Simulation summary

formula, symmetry, theory, mixing energy relative to Ga₅ScN₆ and In₅ScN₆ in the Pmm2 structure [meV/atom], mh* (harmonic average over directions) [m0]
orthorhombic InGa₄ScN₆, "Pmm2, No. 25", PBEsol, 12.78, 0.491